Crystal, Space group, Theory, B0 [GPa]
Ag2HgGeTeS3, "P1, No. 1", r2SCAN+rVV10, 44